Relaxed structures from a DFT study of these cases:
- an O vacancy with added H near the interface of amorphous ZrO2 on amorphous Al2O3
- an O vacancy near the interface of amorphous ZrO2 on amorphous Al2O3

They can include metastable forms and reference structures, such as a clean host or a free molecule. Learned potentials proposed many of the starting structures, and made any amorphous part.

A periodic cell (Al52HO157Zr40, charge +1), relaxed in r2SCAN:
250
Lattice="11 0 0 0 11 0 0 0 23.5601" pbc="T T T"
O 0.693 4.503 0.137
Zr 0.004 6.555 0.15
Al 3.264 7.129 0.097
Zr 4.614 2.233 0.429
Zr 1.105 9.46 0.39
O 9.6 3.08 0.516
O 7.078 7.26 0.475
O 2.301 0.143 0.583
O 3.71 5.401 0.557
Zr 8.124 1.771 0.833
O 10.093 8.287 1.043
Zr 8.029 8.912 1.073
Zr 4.478 9.97 1.063
O 1.655 7.541 1.275
O 4.367 7.759 1.429
O 8.603 10.924 1.423
O 7.418 4.986 1.579
O 0.844 1.937 1.665
O 6.31 9.813 1.776
Zr 5.329 5.772 1.885
O 4.337 1.052 1.998
O 4.988 3.651 2.011
O 10.202 5.861 2.107
Zr 0.001 3.802 2.16
O 0.752 9.802 2.398
O 6.957 1.596 2.603
O 3.321 9.853 2.728
Zr 2.078 0.59 2.768
O 1.608 4.313 3.092
Zr 10.625 8.047 3.056
O 8.499 8.923 3.121
Zr 2.957 7.913 3.266
Zr 8.281 5.333 3.379
O 3.925 6.122 3.383
O 6.642 6.696 3.375
Zr 7.432 10.765 3.487
Zr 5.186 2.366 3.595
O 9.489 3.6 3.571
O 1.225 7.063 3.933
O 3.291 1.595 4.115
O 9.088 0.756 4.185
O 6.942 3.923 4.224
O 9.375 6.941 4.399
O 0.985 0.749 4.477
O 6.032 9.539 4.454
Zr 2.67 4.971 4.626
O 4.41 3.881 4.727
Zr 7.448 7.928 4.877
Zr 8.356 2.511 5.029
O 10.873 8.966 4.97
O 6.499 1.429 5.16
O 3.411 8.363 5.184
Zr 10.404 10.846 5.513
O 8.424 9.72 5.614
O 1.814 3.386 5.678
O 7.495 5.981 5.738
Zr 2.353 1.403 5.983
Zr 5.816 4.74 6.016
Zr 10.904 7.151 6.056
Zr 4.775 9.439 6.14
O 1.59 5.909 6.168
O 4.178 0.411 6.251
O 10.029 1.973 6.295
O 10.174 5.184 6.31
O 4.155 5.911 6.429
O 7.692 3.461 6.731
O 6.507 8.314 6.671
O 1.313 10.862 6.78
O 4.858 3.261 7.247
Zr 0.715 4.129 7.223
Zr 5.754 1.42 7.425
O 1.09 8.091 7.456
Zr 8.472 5.259 7.555
Zr 7.818 9.706 7.57
O 9.922 10.462 7.558
O 7.782 0.82 7.68
Zr 2.879 6.902 7.656
O 9.351 7.356 7.651
O 5.82 10.361 7.925
O 1.519 2.325 7.953
O 6.412 5.29 8.024
O 3.767 8.738 7.991
Zr 9.551 1.627 8.274
O 9.984 3.752 8.44
Zr 0.733 9.891 8.449
O 1.53 5.466 8.557
O 3.932 1.006 8.789
Zr 5.117 4.202 9.109
O 6.141 2.369 9.283
O 4.062 6.066 9.404
O 8.406 9.33 9.504
Zr 4.29 10.106 9.508
O 10.929 0.709 9.566
O 8.604 5.613 9.595
Zr 2.281 1.808 9.777
O 3.221 3.671 9.847
O 2.178 10.463 9.813
Zr 9.493 7.477 9.884
O 0.08 8.726 10.054
O 8.927 2.21 10.164
O 5.825 8.468 10.24
O 2.302 7.447 10.324
Zr 2.086 5.352 10.502
O 0.813 3.711 10.619
Zr 9.634 4.091 10.625
O 5.84 10.959 10.619
Zr 4.364 7.334 11.02
O 5.736 4.053 11.127
O 10.708 6.084 11.072
Zr 5.828 1.864 11.211
Zr 7.272 9.617 11.181
O 3.664 9.199 11.439
Zr 10.125 0.913 11.502
O 3.871 1.594 11.451
O 8.501 7.872 11.584
Zr 1.544 9.028 11.575
O 1.36 1.458 11.722
O 8.024 0.531 11.972
O 8.3 4.466 12.161
Al 6.613 5.14 12.183
O 3.316 5.944 12.196
O 10.238 2.758 12.324
Al 0.949 3.174 12.35
O 10.89 10.15 12.29
Al 2.826 1.243 12.882
Al 10.839 6.298 12.851
O 1.17 7.494 13.014
Al 7.64 7.34 13.1
O 0.803 4.819 13.152
O 7.014 9.08 13.154
O 6.376 2.182 13.265
O 2.089 10.478 13.348
O 2.272 2.893 13.539
H 6.458 3.147 13.55
Al 8.061 1.31 13.65
O 9.197 6.325 13.693
Al 2.766 6.598 13.796
O 4.234 0.61 13.895
O 9.776 0.739 13.865
O 6.628 4.607 13.964
Al 8.454 4.578 14.104
O 3.549 8.195 14.127
Al 0.306 10.69 14.052
Al 3.513 9.99 14.396
O 8.624 2.837 14.484
O 4.421 5.931 14.658
O 7.047 0.365 14.783
Al 1.564 4.069 14.824
Al 5.501 1.303 14.898
O 6.794 7.368 14.923
Al 6.882 9.588 14.852
O 0.836 1.204 15.053
Al 10.223 2.141 15.072
O 1.987 5.811 15.249
Al 4.906 7.581 15.204
Al 5.442 4.697 15.289
O 10.829 3.865 15.416
O 5.176 9.489 15.418
O 10.819 9.646 15.389
O 5.197 2.962 15.535
O 8.409 5.231 15.944
O 8.262 9.154 15.861
O 2.933 10.67 15.937
Al 8.222 7.303 16.116
Al 2.159 1.279 16.221
O 2.351 3.145 16.175
O 9.998 7.071 16.394
O 9.639 1.237 16.494
Al 9.328 10.431 16.534
Al 10.238 5.183 16.586
Al 0.063 8.461 16.68
O 5.19 0.85 16.764
O 4.364 7.445 16.885
Al 2.225 6.219 16.998
O 5.872 4.912 17.067
Al 4.339 10.273 17.07
Al 5.468 2.513 17.266
O 1.632 7.903 17.332
O 7.22 2.826 17.523
Al 7.657 4.637 17.497
O 0.7 5.469 17.536
O 7.372 7.191 17.699
Al 8.518 1.67 17.75
O 10.349 9.706 17.81
O 8.014 10.994 17.811
O 2.509 1.495 17.926
Al 2.526 3.348 17.957
Al 5.649 7.713 18.034
O 9.541 4.33 18.059
O 3.198 5.159 18.051
O 5.612 9.484 18.159
O 3.048 10.058 18.39
O 4.406 3.132 18.57
Al 4.907 5.014 18.631
Al 2.167 8.649 18.858
Al 7.008 10.191 18.964
O 1.146 3.519 19.121
Al 0.14 5.037 19.222
O 7.603 5.097 19.24
O 9.114 2.057 19.331
O 5.327 6.626 19.366
Al 10.691 10.363 19.423
Al 2.673 0.479 19.458
Al 8.015 6.912 19.468
O 9.754 6.799 19.639
O 0.85 0.619 19.74
O 7.689 8.787 19.749
Al 8.796 3.829 19.777
O 0.694 8.97 19.813
O 1.14 6.222 20.15
O 3.052 7.911 20.165
O 6.683 0.428 20.257
Al 0.978 2.296 20.391
O 5.309 4.444 20.423
O 2.734 1.993 20.459
Al 3.956 3.212 20.586
Al 0.019 7.533 20.579
O 9.429 10.774 20.56
Al 8.246 1.283 20.727
O 10.244 4.23 20.726
O 3.729 10.623 20.772
Al 2.688 6.304 21.015
O 7.818 3.045 21.066
Al 5.69 6.071 21.185
O 7.272 6.898 21.2
Al 5.261 0.269 21.449
O 2.961 4.516 21.353
Al 3.948 8.865 21.399
Al 7.236 8.631 21.459
O 5.05 2.217 21.589
O 5.657 9.346 21.681
Al 6.359 3.444 21.866
O 4.305 6.945 21.949
O 0.416 2.399 22.093
O 0.032 8.051 22.28
Al 9.505 10.614 22.319
O 8.437 0.996 22.49
Al 10.311 3.841 22.551
O 6.321 5.05 22.607
O 8.389 9.281 22.607
O 1.926 6.348 22.659
O 9.378 5.485 22.936
Al 2.459 4.537 23.12
O 3.095 8.918 23.052
O 0.043 10.947 23.066
O 5.081 0.334 23.226
O 2.734 2.763 23.435
Al 1.241 1.522 23.491
O 6.561 2.681 23.516
Al 7.705 5.706 23.499

A periodic cell (Al52HO157Zr40, charge +1), relaxed in r2SCAN:
250
Lattice="11 0 0 0 11 0 0 0 23.5601" pbc="T T T"
O 0.685 4.497 0.13
Al 3.276 7.119 0.077
Zr 0.001 6.544 0.154
Zr 4.607 2.237 0.418
Zr 1.093 9.453 0.362
O 9.589 3.082 0.507
O 7.041 7.23 0.512
O 2.295 0.136 0.566
O 3.712 5.397 0.555
Zr 8.11 1.777 0.81
O 10.058 8.273 1.036
Zr 4.456 9.972 1.043
Zr 8.006 8.892 1.062
O 1.619 7.542 1.299
O 4.349 7.761 1.423
O 8.563 10.919 1.425
O 7.426 4.974 1.586
O 0.828 1.925 1.654
O 6.284 9.795 1.769
Zr 5.346 5.778 1.869
O 4.332 1.053 1.991
O 4.99 3.656 2.005
Zr 10.988 3.788 2.143
O 10.2 5.847 2.108
O 0.733 9.811 2.374
O 6.955 1.614 2.597
O 3.309 9.852 2.721
Zr 2.06 0.583 2.755
Zr 10.631 8.06 3.03
O 1.613 4.304 3.053
O 8.49 8.929 3.119
Zr 2.958 7.914 3.26
Zr 8.296 5.338 3.381
O 3.93 6.134 3.374
O 6.645 6.69 3.386
Zr 7.412 10.773 3.429
Zr 5.176 2.372 3.586
O 9.486 3.583 3.564
O 1.226 7.048 3.952
O 3.282 1.591 4.106
O 9.055 0.712 4.212
O 6.948 3.928 4.219
O 9.4 6.957 4.389
O 0.965 0.739 4.461
O 6.057 9.573 4.471
Zr 2.664 4.962 4.58
O 4.407 3.896 4.706
Zr 7.463 7.94 4.881
O 10.915 8.974 4.94
Zr 8.35 2.496 5.017
O 6.479 1.454 5.169
O 3.426 8.382 5.18
Zr 10.397 10.822 5.53
O 1.794 3.39 5.646
O 7.55 5.985 5.719
O 8.488 9.636 5.683
Zr 2.336 1.415 5.955
Zr 5.842 4.765 5.971
Zr 10.97 7.136 5.992
Zr 4.776 9.472 6.145
O 1.638 5.899 6.16
O 4.154 0.44 6.297
O 10.027 1.948 6.286
O 10.213 5.18 6.288
O 4.2 5.94 6.433
O 7.716 3.461 6.719
O 6.499 8.324 6.677
O 1.294 10.871 6.766
O 4.884 3.303 7.203
Zr 0.746 4.138 7.221
Zr 5.769 1.463 7.446
O 1.113 8.094 7.422
Zr 8.507 5.238 7.54
Zr 2.912 6.924 7.634
Zr 7.809 9.699 7.598
O 9.93 10.441 7.618
O 7.794 0.809 7.692
O 9.448 7.306 7.692
O 1.565 2.335 7.93
O 5.822 10.384 7.938
O 6.456 5.347 7.969
O 3.747 8.783 7.989
Zr 9.576 1.613 8.263
O 10.005 3.751 8.435
Zr 0.789 9.884 8.433
O 1.541 5.492 8.556
O 4.007 1.073 8.879
Zr 5.132 4.293 9.031
O 6.193 2.485 9.239
O 4.067 6.122 9.381
O 0.012 0.736 9.54
O 8.319 9.139 9.532
Zr 4.315 10.139 9.524
O 8.601 5.62 9.598
Zr 2.24 1.807 9.794
O 3.26 3.68 9.803
Zr 9.564 7.441 9.789
O 2.211 10.489 9.799
O 0.091 8.727 10.042
O 8.959 2.163 10.151
O 5.767 8.526 10.218
O 2.303 7.446 10.365
Zr 2.115 5.319 10.491
O 0.872 3.65 10.624
Zr 9.625 4.059 10.628
O 5.856 0.051 10.683
Zr 4.351 7.353 11.032
Zr 5.608 2.021 11.14
O 5.678 4.199 11.075
O 10.718 6.044 11.053
Zr 7.205 9.666 11.204
Zr 10.176 0.878 11.476
O 3.702 1.63 11.47
O 3.659 9.22 11.458
Zr 1.562 8.993 11.611
O 1.284 1.389 11.784
O 8.881 8.132 11.852
O 8.232 0.313 11.953
O 8.31 4.449 12.131
Al 6.642 5.107 12.216
O 3.323 5.927 12.186
H 9.563 8.795 12.168
O 10.21 2.75 12.286
O 10.858 10.024 12.335
Al 0.923 3.151 12.373
Al 10.833 6.259 12.845
Al 2.745 1.201 12.928
O 6.463 2.071 12.953
O 1.164 7.461 13.01
O 6.929 9.062 13.146
O 0.791 4.79 13.157
Al 7.643 7.333 13.182
O 2.078 10.448 13.398
Al 8.097 1.327 13.535
O 2.239 2.867 13.559
O 9.201 6.277 13.698
O 4.229 0.613 13.843
O 9.824 0.755 13.844
Al 2.787 6.57 13.802
O 6.652 4.689 13.976
Al 8.429 4.542 14.122
O 3.564 8.183 14.112
Al 0.303 10.671 14.086
Al 5.61 1.499 14.433
Al 3.558 9.992 14.434
O 8.629 2.812 14.463
O 4.42 5.893 14.634
O 7.027 0.429 14.714
Al 1.554 4.062 14.845
Al 6.845 9.662 14.842
O 6.8 7.341 14.923
O 0.842 1.183 15.092
Al 10.216 2.122 15.091
O 1.983 5.806 15.245
Al 4.912 7.551 15.194
Al 5.45 4.64 15.255
O 10.83 3.841 15.44
O 5.173 9.475 15.436
O 10.798 9.624 15.403
O 5.235 2.861 15.505
O 8.229 9.171 15.826
O 8.419 5.206 15.96
O 3 10.727 15.954
Al 8.2 7.311 16.128
Al 2.174 1.296 16.241
O 2.384 3.157 16.177
O 9.97 7.074 16.406
O 9.613 1.212 16.494
Al 10.23 5.177 16.596
Al 9.309 10.412 16.55
Al 0.049 8.447 16.698
O 4.317 7.367 16.856
O 5.847 4.882 17.039
Al 2.251 6.231 16.994
Al 4.328 10.296 17.159
O 5.234 0.768 17.255
Al 5.476 2.438 17.279
O 1.62 7.903 17.338
O 7.225 2.833 17.516
Al 7.634 4.631 17.491
O 0.705 5.479 17.525
Al 8.482 1.641 17.746
O 7.337 7.169 17.691
O 10.335 9.689 17.821
O 8.002 10.959 17.812
O 2.453 1.515 17.947
Al 2.518 3.361 17.968
Al 5.596 7.641 18.017
O 9.561 4.345 18.089
O 3.178 5.162 18.074
O 5.543 9.376 18.2
O 2.979 10.056 18.402
O 4.389 3.146 18.573
Al 4.893 4.972 18.621
Al 2.127 8.642 18.875
Al 6.919 10.194 18.927
O 1.138 3.528 19.132
Al 0.123 5.033 19.209
O 7.587 5.092 19.233
O 9.093 2.041 19.32
O 5.295 6.579 19.364
Al 10.671 10.361 19.429
Al 2.652 0.484 19.459
Al 7.988 6.92 19.462
O 9.722 6.816 19.65
O 7.658 8.802 19.725
O 0.827 0.615 19.757
Al 8.784 3.818 19.768
O 0.666 8.966 19.834
O 1.108 6.217 20.163
O 3.033 7.9 20.165
O 6.666 0.408 20.267
Al 0.962 2.295 20.388
O 5.316 4.418 20.443
O 2.717 1.987 20.474
Al 3.946 3.2 20.577
Al 10.99 7.53 20.591
O 9.412 10.766 20.569
Al 8.227 1.266 20.717
O 10.225 4.223 20.729
O 3.713 10.617 20.773
Al 2.669 6.294 21.005
O 7.809 3.032 21.063
Al 5.677 6.06 21.181
O 7.245 6.911 21.194
Al 5.244 0.268 21.445
O 2.956 4.514 21.35
Al 7.214 8.649 21.427
Al 3.933 8.862 21.387
O 5.033 2.207 21.596
O 5.635 9.342 21.7
Al 6.343 3.446 21.845
O 4.294 6.94 21.947
O 0.404 2.395 22.093
O 0.033 8.054 22.295
Al 9.484 10.603 22.32
O 8.416 0.985 22.49
Al 10.301 3.839 22.538
O 6.318 5.048 22.61
O 8.364 9.267 22.605
O 1.922 6.345 22.665
O 9.371 5.49 22.937
O 3.076 8.908 23.047
Al 2.455 4.534 23.116
O 0.019 10.943 23.072
O 5.078 0.336 23.227
O 2.724 2.762 23.439
Al 1.234 1.519 23.48
O 6.553 2.688 23.508
Al 7.7 5.694 23.503

A periodic cell (Al52HO157Zr40, charge +1), relaxed in r2SCAN:
250
Lattice="11 0 0 0 11 0 0 0 23.5601" pbc="T T T"
O 0.69 4.494 0.134
Al 3.272 7.119 0.081
Zr 0.009 6.543 0.153
Zr 4.61 2.234 0.414
Zr 1.103 9.448 0.366
O 9.595 3.078 0.512
O 7.056 7.231 0.51
O 2.303 0.132 0.571
O 3.715 5.394 0.553
Zr 8.115 1.774 0.816
O 10.079 8.273 1.044
Zr 4.47 9.967 1.044
Zr 8.019 8.89 1.058
O 1.642 7.54 1.28
O 4.36 7.756 1.423
O 8.577 10.918 1.432
O 7.432 4.971 1.579
O 0.839 1.923 1.655
O 6.299 9.795 1.763
Zr 5.35 5.771 1.862
O 4.333 1.054 1.989
O 4.994 3.651 2.001
Zr 10.999 3.782 2.145
O 10.204 5.846 2.112
O 0.753 9.805 2.384
O 6.962 1.603 2.613
O 3.331 9.851 2.732
Zr 2.075 0.577 2.754
Zr 10.654 8.049 3.042
O 1.623 4.304 3.053
O 8.497 8.923 3.115
Zr 2.986 7.913 3.268
Zr 8.308 5.343 3.365
O 3.95 6.126 3.383
O 6.654 6.696 3.373
Zr 7.441 10.761 3.439
Zr 5.182 2.364 3.581
O 9.494 3.593 3.567
O 1.259 7.056 3.916
O 3.309 1.557 4.122
O 9.071 0.746 4.198
O 6.952 3.929 4.202
O 9.399 6.957 4.392
O 0.971 0.759 4.451
O 6.044 9.574 4.454
Zr 2.66 4.975 4.586
O 4.406 3.886 4.701
Zr 7.46 7.941 4.867
Zr 8.352 2.509 5.018
O 10.905 8.968 4.956
O 6.472 1.467 5.204
O 3.445 8.355 5.213
Zr 10.413 10.839 5.51
O 1.789 3.395 5.639
O 8.463 9.692 5.636
O 7.526 5.992 5.708
Zr 5.855 4.752 5.944
Zr 2.344 1.422 5.96
O 1.593 5.915 6.144
Zr 10.901 7.155 6.052
Zr 4.792 9.488 6.14
O 10.025 1.978 6.285
O 10.183 5.173 6.293
O 4.157 0.462 6.363
O 4.167 5.884 6.441
O 7.66 3.474 6.713
O 6.505 8.337 6.663
O 1.298 10.88 6.755
O 4.84 3.291 7.204
Zr 0.731 4.136 7.205
O 1.107 8.109 7.437
Zr 5.798 1.484 7.459
Zr 8.488 5.263 7.543
Zr 2.904 6.942 7.593
O 9.389 7.335 7.64
Zr 7.83 9.715 7.574
O 9.938 10.471 7.579
O 7.793 0.84 7.725
O 1.615 2.346 7.935
O 5.845 10.396 7.924
O 6.422 5.356 7.962
O 3.776 8.776 7.981
Zr 9.591 1.617 8.269
O 10.001 3.742 8.431
Zr 0.779 9.902 8.444
O 1.54 5.496 8.528
Zr 5.041 4.309 8.948
O 4.16 1.142 8.99
O 6.239 2.674 9.319
O 4.05 6.153 9.377
O 0.023 0.746 9.541
O 8.396 9.258 9.486
Zr 4.346 10.128 9.504
O 8.618 5.619 9.571
O 2.257 10.555 9.719
Zr 2.251 1.826 9.816
O 3.23 3.721 9.842
Zr 9.516 7.469 9.887
O 8.958 2.157 10.147
O 0.1 8.754 10.056
O 5.793 8.49 10.225
O 2.28 7.452 10.411
Zr 2.025 5.373 10.476
O 0.839 3.655 10.614
Zr 9.589 4.048 10.618
O 5.885 10.973 10.697
Zr 4.351 7.382 11.036
Zr 5.62 1.882 11.082
O 10.738 6.046 11.061
Zr 7.323 9.598 11.21
O 5.381 4.24 11.308
O 3.651 9.252 11.413
Zr 10.188 0.873 11.486
O 3.709 1.656 11.493
O 8.535 7.852 11.609
Zr 1.544 9.003 11.643
H 4.507 4.516 11.682
O 1.301 1.416 11.78
O 8.238 0.319 11.946
O 8.199 4.418 12.067
O 3.338 5.837 12.161
O 10.2 2.763 12.294
Al 6.592 5.13 12.318
O 10.923 10.105 12.325
Al 0.917 3.166 12.369
Al 2.748 1.208 12.941
O 6.455 2.068 12.913
Al 10.835 6.264 12.854
O 1.185 7.452 13.022
Al 7.633 7.325 13.129
O 0.797 4.8 13.162
O 6.995 9.064 13.17
O 2.104 10.444 13.413
Al 8.098 1.328 13.521
O 2.242 2.879 13.561
O 9.193 6.246 13.668
O 4.243 0.612 13.834
Al 2.804 6.536 13.787
O 9.819 0.755 13.855
O 6.65 4.637 14.039
O 3.612 8.158 14.05
Al 0.308 10.678 14.084
Al 8.427 4.538 14.156
Al 5.618 1.514 14.4
Al 3.591 9.985 14.429
O 8.63 2.81 14.459
O 4.426 5.855 14.616
O 7.025 0.444 14.713
Al 1.554 4.061 14.849
Al 6.862 9.674 14.844
O 6.809 7.314 14.919
O 0.853 1.185 15.086
Al 10.217 2.119 15.089
O 1.996 5.803 15.243
Al 4.941 7.526 15.164
Al 5.434 4.608 15.298
O 10.831 3.84 15.44
O 5.184 9.464 15.421
O 10.806 9.627 15.402
O 5.226 2.821 15.539
O 8.227 9.172 15.844
O 8.432 5.198 15.968
O 3.036 10.738 15.951
Al 8.202 7.312 16.121
Al 2.183 1.295 16.239
O 2.386 3.156 16.178
O 9.976 7.073 16.39
O 9.628 1.214 16.501
Al 10.239 5.177 16.6
Al 9.318 10.412 16.555
Al 0.056 8.445 16.692
O 4.32 7.34 16.823
Al 2.268 6.231 16.991
O 5.85 4.877 17.056
Al 4.331 10.286 17.177
Al 5.49 2.403 17.313
O 1.627 7.9 17.335
O 5.267 0.731 17.375
O 7.234 2.832 17.526
Al 7.64 4.636 17.502
O 0.716 5.479 17.523
O 7.343 7.146 17.686
Al 8.496 1.643 17.753
O 10.345 9.684 17.821
O 8.014 10.962 17.818
O 2.464 1.511 17.944
Al 2.522 3.357 17.969
Al 5.597 7.61 17.995
O 9.57 4.35 18.098
O 3.185 5.154 18.075
O 5.539 9.338 18.189
O 2.972 10.049 18.401
O 4.393 3.138 18.583
Al 4.895 4.958 18.634
Al 2.124 8.635 18.878
Al 6.898 10.201 18.907
O 1.143 3.522 19.131
Al 0.132 5.028 19.207
O 7.594 5.09 19.244
O 9.104 2.042 19.328
O 5.295 6.569 19.358
Al 10.674 10.357 19.429
Al 2.659 0.48 19.458
Al 7.99 6.926 19.461
O 9.723 6.822 19.65
O 7.653 8.809 19.711
O 0.832 0.612 19.752
Al 8.792 3.819 19.776
O 0.668 8.963 19.84
O 1.112 6.216 20.158
O 3.037 7.896 20.163
O 6.671 0.403 20.269
Al 0.964 2.289 20.389
O 5.321 4.413 20.448
O 2.719 1.98 20.478
Al 3.949 3.193 20.581
Al 10.992 7.526 20.593
O 9.421 10.766 20.573
Al 8.232 1.26 20.719
O 10.235 4.224 20.733
O 3.721 10.612 20.768
Al 2.674 6.29 21.003
O 7.815 3.028 21.067
Al 5.683 6.061 21.179
O 7.247 6.918 21.191
O 2.959 4.509 21.347
Al 5.25 0.263 21.445
Al 7.221 8.659 21.416
Al 3.94 8.857 21.386
O 5.038 2.204 21.6
O 5.64 9.341 21.704
Al 6.349 3.444 21.847
O 4.298 6.936 21.945
O 0.407 2.39 22.095
O 0.037 8.05 22.297
Al 9.494 10.603 22.322
O 8.423 0.983 22.495
Al 10.308 3.835 22.541
O 6.326 5.049 22.608
O 8.374 9.265 22.602
O 1.925 6.338 22.659
O 9.379 5.488 22.937
O 3.084 8.908 23.045
Al 2.459 4.531 23.114
O 0.03 10.941 23.075
O 5.083 0.333 23.227
O 2.727 2.759 23.435
Al 1.24 1.513 23.48
O 6.558 2.686 23.511
Al 7.709 5.696 23.497
